Computed values

Sb2Se2Te (R-3m), isolated sheet, 2 layers; WC; effective mass of electrons: 0.09 m_e
ordered Mg0.5Cd0.5AlInS4 (Imm2); r2SCAN; effective mass of electrons: 0.42 m_e
ScAl2B5N8 (Cm); PBEsol; effective mass of electrons: 0.49 m_e
BN (P-6m2), sheet, 3 layers; non-SCC DFTB+LJ (tight binding); effective mass of electrons: 0.53 m_e
ordered Ba0.25Sr0.25Ca0.5F2 (P2/m); PBEsol; effective mass of electrons: 0.54 m_e
TiBr4 (C2/c); r2SCAN; effective mass of electrons: 4.27 m_e
stishovite (SiO2); PBEsol; effective mass of electrons: 0.43 m_e [observed: SiO2 (amorphous): electron mass = 0.5 m_e (film, tunnelling effective mass, thermally grown thin oxide, Fowler-Nordheim tunnelling)]
ordered Si1.5Ge1.5N4 (C2); LDA; effective mass of electrons: 0.54 m_e
SnGe2N4 (P2_1/m); LDA; effective mass of electrons: 0.24 m_e
InSc5N6 (C2/m); optB88-vdW; effective mass of electrons: 0.31 m_e
GaTeCl (Pnnm), sheet, 1 layer; PBE+D3; effective mass of electrons: 0.31 m_e
InAl2Sc3N6 (Cm); vdW-DF-cx; effective mass of electrons: 0.45 m_e
ordered Cd0.2Zn0.8S0.8Se0.2 (R3m); PBE; effective mass of electrons: 0.13 m_e
InAlO3 (R3c); PBE; effective mass of electrons: 0.27 m_e
3C-GaP; GLLB-SC; effective mass of electrons: 0.31 m_e [observed: electron mass = 0.25 m_e (n-type, cyclotron mass, B along [100], pulsed-field cyclotron resonance)]
K6Au2Si3Ge5 (Pm); PBEsol; effective mass of electrons: 0.73 m_e
ordered W0.5Mo0.5SSe (Cm), isolated sheet, 3 layers; LDA (remark: doubtful); effective mass of electrons: 0.48 m_e
Al2B4P5N (Cm); PBEsol+D3; effective mass of electrons: 0.38 m_e
ordered In0.375Ga0.625Se, isolated sheet; PBEsol; effective mass of electrons: 0.17 m_e
MgCdZn2S4 (P3m1); revPBE; effective mass of electrons: 0.19 m_e
ordered Mo0.75W0.25Se0.5Te1.5 (Pmm2); rev-vdW-DF2; effective mass of electrons: 0.61 m_e
ordered Cd0.25Mg0.25Zn0.5Se0.5Te0.5 (Cmm2); PBEsol; effective mass of electrons: 0.09 m_e
Mg6SeS5 (P31m); GLLB-SC; effective mass of electrons: 0.30 m_e
PbSeO3, sheet; PBE; effective mass of electrons: 0.94 m_e
ordered Ga0.5Al0.5Sb0.5As0.5 (I2_12_12_1); PBE; effective mass of electrons: 0.04 m_e
Sr6N2BiSb (Fm-3m); PBE+D3(BJ); effective mass of electrons: 0.19 m_e
6R-PbI2 (R-3m); LDA; effective mass of electrons: 0.31 m_e
ordered Sc0.6Al0.1Ga0.3N (Amm2); PBE; effective mass of electrons: 0.26 m_e
Y2ScGaN4 (R3m); PBEsol; effective mass of electrons: 0.29 m_e
ordered WS1.5Se0.5 (Cm), isolated sheet, 1 layer; PBE; effective mass of electrons: 0.39 m_e
AlY3F12 (Im-3m); r2SCAN; effective mass of electrons: 0.63 m_e
ordered YAl0.5In0.5N2 (Pmm2); PBEsol; effective mass of electrons: 0.46 m_e